Simulation summary

bare (110)-oriented molybdenum surface, surface Mo atom (bonded to 10 Mo, and to 3 C of the adsorbate; level with the adsorbate-free surface's top heavy atom) beside intact adsorbed PhSH, adsorbed at an areal density of 0.89/nm² / r²SCAN ΔSCF on r²SCAN+rVV10 geometries (remark: its lab check passed, but had no case like this; at best metastable, as a reacted form is lower) / Mo 3d5/2 core-electron binding energy (CEBE) from E$_F$ on a scale anchored to one measured line 227.69 eV / Mo 3d5/2 core-level shift with respect to the substrate line -0.21 eV / initial-state Mo 3d5/2 chemical shift referenced to the substrate signal -0.15 eV / screening component of the substrate-referenced molybdenum 3d5/2 binding-energy shift -0.06 eV